Q: What does DFT-PBE give for SnSi3O8 in Pmm2?
A: The orientationally averaged effective hole mass (harmonic average) is 1.391 m0, the G_Hill is 142.2 GPa, the VRH-averaged elastic modulus E is 354.1 GPa, the highest zone-center phonon frequency of the computed cell is 942.2 cm-1 and the energy relative to the Immm ordering is 19.07 meV atom⁻¹.

Q: What does DFT (LDA) give for Pt₇PdGeSi₇ in No. 6?
A: The mean density of states in a window of roughly ±0.4 eV centred on E_F is 0.277 states/eV per atom.

Task: estimate the GW (G₀W₀@PBEsol) result for Mg4ZrN4 in P-43m (+1.5% biaxial strain in the (001) plane).
Answer: calculated lowest direct bandgap 3.553 eV

Q: What does DFT-PBEsol give for InGaAlAs₃ in No. 156?
A: The G_Hill is 35.08 GPa, the VRH-averaged elastic modulus E is 89.12 GPa, the second-order elastic constant C11 is 116.3 GPa, the second-order elastic constant C12 is 40.19 GPa and the second-order elastic constant C13 is 34.73 GPa.

Task: estimate the DFT-PBEsol result for HfVO4 in Pc (+0.75% biaxial strain in the (010) plane).
Answer: calculated bandgap 0.00 eV

Task: estimate the DFT-PBEsol result for Na₄H₃F in No. 123 ([110]–[001] shear strain: +2.25%) (remark: without LO-TO splitting).
Answer: highest Γ-point phonon frequency 895 cm-1

Q: What does DFT-PBE give for zinc-blende Sn₀.₅Ge₀.₅?
A: The K_0 is 46 GPa.

Task: estimate the DFT-PBE result for silver(I) perrhenate scheelite.
Answer: formation enthalpy -1.29 eV atom⁻¹
In experiments on it, the formation enthalpy is -176 kcal/mol (298 K).